Computed values

| Formula | Space group | Theory | Remark | Result |
|---|---|---|---|---|
| Ti3V3MoW2Co3 | Imm2 | SevenNet-0 (machine-learned potential) | - | shear modulus (VRH average) 33.42 GPa; Hill-averaged Young's modulus 95.21 GPa; maximum zone-centre vibrational frequency of the computational cell 264.7 cm⁻¹; energy of mixing ΔE_mix (reference states: TiVMoCo and TiVWCo, both in space group F-43m) -3.029 meV atom⁻¹; ν (Hill average) 0.424; longitudinal sound velocity vl (polycrystalline) 5.227 km s⁻¹ |
| Rh6Y2BC | Fm-3m | MACE-MPA-0 (machine-learned potential) | - | shear modulus (VRH average) 75.39 GPa; Hill-averaged Young's modulus 198.4 GPa; C11 292.0 GPa; C12 123.1 GPa; C44 69.90 GPa; ν (Hill average) 0.316 |
| Hg5Se2Te3 | R3m | DFT-PBEsol | - | shear modulus (VRH average) 13.78 GPa; Hill-averaged Young's modulus 37.50 GPa; C11 67.85 GPa; C12 35.39 GPa; C13 30.91 GPa; C33 72.83 GPa |
| ScInN2 | R3m | PET-MAD-S 1.6+D3(BJ) (machine-learned potential) | - | shear modulus (VRH average) 47.58 GPa; Hill-averaged Young's modulus 128.1 GPa; C11 226.5 GPa; C12 106.3 GPa; C13 85.92 GPa; C33 237.5 GPa |
| Al4Ga3InEu2Ba2 | I4mm | PET-OMat-S (machine-learned potential) | - | shear modulus (VRH average) 20.44 GPa; Hill-averaged Young's modulus 50.38 GPa; C11 74.13 GPa; C12 11.25 GPa; C13 19.60 GPa; C33 40.61 GPa |
| V2YLaO8 | I-4 | PET-OMAD-S (machine-learned potential) | - | shear modulus (VRH average) 47.50 GPa; Hill-averaged Young's modulus 127.0 GPa; maximum zone-centre vibrational frequency of the computational cell 812.1 cm⁻¹; energy of mixing ΔE_mix (reference states: YVO4 and LaVO4, both in space group I41/a) 18.12 meV atom⁻¹; ν (Hill average) 0.337; longitudinal sound velocity vl (polycrystalline) 6.178 km s⁻¹ |
| HgLiSBr | P3m1 | PET-OMat-S (machine-learned potential) | - | shear modulus (VRH average) 10.16 GPa; Hill-averaged Young's modulus 27.44 GPa; C11 57.35 GPa; C12 35.16 GPa; C13 15.79 GPa; C33 39.96 GPa |
| AlGa2InN2As2 | Cm | SevenNet-0 (machine-learned potential) | doubtful: it relaxed to a cell whose proportions differ from the given one's by over 8% | shear modulus (VRH average) 17.16 GPa; Hill-averaged Young's modulus 46.96 GPa; ν (Hill average) 0.368; longitudinal sound velocity vl (polycrystalline) 3.940 km s⁻¹; speed of sound (shear waves, polycrystal) 1.798 km s⁻¹; Debye temperature (elastic) 230.4 K |
| Li2KP | Fm-3m | PET-OMat-S+D3(BJ) (machine-learned potential) | - | shear modulus (VRH average) 12.40 GPa; Hill-averaged Young's modulus 33.51 GPa; C11 91.03 GPa; C12 10.54 GPa; C44 4.03 GPa; ν (Hill average) 0.351 |
| AlGa4TlSb6 | P3m1 | DFT (LDA) | - | shear modulus (VRH average) 27.85 GPa; Hill-averaged Young's modulus 70.93 GPa; C11 92.33 GPa; C12 34.20 GPa; C13 29.08 GPa; C33 100.7 GPa |
| Sc2O2ClBr | P4mm | DFT-PBEsol | - | shear modulus (VRH average) 20.42 GPa; Hill-averaged Young's modulus 50.65 GPa; C11 169.3 GPa; C12 43.65 GPa; C13 7.31 GPa |
| Ag2PdI6 | P-31m | DFT-PBEsol | - | shear modulus (VRH average) 6.50 GPa; Hill-averaged Young's modulus 18.62 GPa; C11 55.31 GPa; C12 37.49 GPa; C13 42.15 GPa; C33 57.72 GPa |
| Cd2CaRb2O4 | C2/m | MACE-MPA-0+D3(BJ) (machine-learned potential) | - | shear modulus (VRH average) 23.82 GPa; Hill-averaged Young's modulus 60.55 GPa; ν (Hill average) 0.271; longitudinal sound velocity vl (polycrystalline) 3.972 km s⁻¹; speed of sound (shear waves, polycrystal) 2.227 km s⁻¹; Debye temperature (elastic) 275.6 K |
| Fe3Si4 | I4/mmm | PET-OMat-S (machine-learned potential) | - | shear modulus (VRH average) 60.89 GPa; Hill-averaged Young's modulus 164.4 GPa; C11 227.0 GPa; C12 193.1 GPa; C13 112.1 GPa; C33 354.6 GPa |
| MgNb2Ir3 | P4/mmm | PET-OMAD-S (machine-learned potential) | - | shear modulus (VRH average) 76.09 GPa; Hill-averaged Young's modulus 202.7 GPa; C11 319.7 GPa; C12 109.5 GPa; C13 173.4 GPa; C33 255.4 GPa |
| Mg4SSe2Te | R3m | PET-OMat-S (machine-learned potential) | - | shear modulus (VRH average) 14.43 GPa; Hill-averaged Young's modulus 38.92 GPa; C11 65.96 GPa; C12 31.93 GPa; C13 29.42 GPa; C33 72.61 GPa |
| Co8Mo | I4/mmm | PET-OMat-S (machine-learned potential) | - | shear modulus (VRH average) 95.93 GPa; Hill-averaged Young's modulus 243.7 GPa; C11 338.2 GPa; C12 46.80 GPa; C13 141.8 GPa; C33 252.2 GPa |
| BaN6 | Fddd | PET-MAD-S 1.6 (machine-learned potential) | - | shear modulus (VRH average) 13.78 GPa; Hill-averaged Young's modulus 36.40 GPa; ν (Hill average) 0.321; longitudinal sound velocity vl (polycrystalline) 4.153 km s⁻¹; speed of sound (shear waves, polycrystal) 2.133 km s⁻¹; Debye temperature (elastic) 274.8 K |
| Hg3S2Se | Pmn2_1 | DFT-PBEsol | - | shear modulus (VRH average) 15.19 GPa; Hill-averaged Young's modulus 41.84 GPa; ν (Hill average) 0.378; longitudinal sound velocity vl (polycrystalline) 3.147 km s⁻¹; speed of sound (shear waves, polycrystal) 1.396 km s⁻¹; Debye temperature (elastic) 157.4 K |
| AlZnPt2Sr | I-4m2 | MACE-MPA-0 (machine-learned potential) | - | shear modulus (VRH average) 26.92 GPa; Hill-averaged Young's modulus 73.03 GPa; C11 115.4 GPa; C12 52.31 GPa; C13 78.90 GPa; C33 126.5 GPa |
| Mo4TaTi | Cmmm | PET-MAD-S 1.6 (machine-learned potential) | - | shear modulus (VRH average) 89.11 GPa; Hill-averaged Young's modulus 229.2 GPa; ν (Hill average) 0.286; longitudinal sound velocity vl (polycrystalline) 5.328 km s⁻¹; speed of sound (shear waves, polycrystal) 2.917 km s⁻¹; Debye temperature (elastic) 382.8 K |
| Al4La4SeS | C2/m | PET-MAD-S 1.6 (machine-learned potential) | - | shear modulus (VRH average) 35.78 GPa; Hill-averaged Young's modulus 90.38 GPa; maximum zone-centre vibrational frequency of the computational cell 373.2 cm⁻¹; energy of mixing ΔE_mix (reference states: La2Al2Se and La2Al2S, both in space group R-3m) 2.085 meV atom⁻¹; ν (Hill average) 0.263; longitudinal sound velocity vl (polycrystalline) 4.789 km s⁻¹ |
| Cu3AsO2Se2 | C2 | MACE-MPA-0 (machine-learned potential) | doubtful: the cell is unstable against strain in DFT | shear modulus (VRH average) 13.00 GPa; Hill-averaged Young's modulus 36.22 GPa; ν (Hill average) 0.393; longitudinal sound velocity vl (polycrystalline) 3.607 km s⁻¹; speed of sound (shear waves, polycrystal) 1.515 km s⁻¹; Debye temperature (elastic) 199.6 K |
| Ba3La4S9 | R3 | DFT-PBEsol | - | shear modulus (VRH average) 17.75 GPa; Hill-averaged Young's modulus 47.70 GPa; C11 72.73 GPa; C12 44.90 GPa; C13 34.06 GPa |